compound & symmetry & case & theory & result \\
\hline
TiTaS2Te2 & - & 2D slab, +2% equibiaxial in-plane strain & DFT (PBE) & density of states within about 0.2 eV of the Fermi level 0.595 states/eV per atom \\
Ti2WCN2 & Imm2 & - & PET-OMAD-S (machine-learned potential) & volume 9.7 Å³ per atom \\